Computed values

adsorbate-free Ru(0001), surface Ru atom (bonded to 9 Ru, and to Si of the adsorbate; level with the adsorbate-free surface's top heavy atom; one of 3 alike) beside the adsorbed product of the step SiH2Cl* → SiH2* + Cl* (earlier: SiH2Cl2 dissociates at its bond to Cl), at a coverage of 0.99/nm² by PBEsol ΔSCF on r2SCAN+rVV10 geometries (remark: its lab check passed, but had no case like this; two H had left the Si atom beforehand, which the equation doesn't show; the product may have lower forms) → Ru 3d5/2 binding energy (referenced to the Fermi level, calibrated to one measured line) 279.63 eV, binding energy offset of the ruthenium 3d5/2 photoemission peak from the substrate's own peak -0.37 eV
amorphous multicomponent oxide with In, Ga and Zn cations in a mole ratio of 1:1:2, O atom (neighbours Ga at 1.89 Å (which has 4 O), Zn at 1.97 Å (3 O), Zn at 2.13 Å (4 O), In at 2.60 Å (6 O); 3.42 Å from the defect) at an O vacancy (charge +1; the missing O was bonded to 1 In, 1 Ga and 2 Zn; nearest metals Zn at 1.9 Å, Zn at 1.9 Å, In at 2.2 Å, Ga at 2.9 Å and Ga at 3.6 Å) by LAK on r2SCAN geometries (remark: not checked against measurements; a learned potential made the glass; it may ionize in a larger cell; this form is never the stable one in HSE06) → A_iso(¹⁷O) -30.7 MHz, ¹⁷O hyperfine principal value (smallest in magnitude) -22.6 MHz, principal ¹⁷O hyperfine coupling constant of intermediate magnitude -22.9 MHz, largest-magnitude ¹⁷O A-tensor principal component -46.4 MHz